FrAmO2(NO3)3 in R-3c
functional: r2SCAN
mean Bader charge (Fr): 0.96 e
mean Bader charge (Am): 2.59 e
mean Bader charge (N): 0.89 e
mean Bader charge (O): -0.56 e

cubic Li3Bi in Fm-3m
functional: r2SCAN
mean Bader charge (Li): 0.86 e
mean Bader charge (Bi): -2.59 e

Ba2CuZn3Sn4 in P-4m2
functional: r2SCAN
mean Bader charge (Ba): 1.24 e
mean Bader charge (Cu): -0.27 e
mean Bader charge (Zn): -0.12 e
mean Bader charge (Sn): -0.46 e

ordered Mg0.25Zn0.75Rh in R-3m
functional: r2SCAN
mean Bader charge (Mg): 1.60 e
mean Bader charge (Rh): -0.70 e
mean Bader charge (Zn): 0.41 e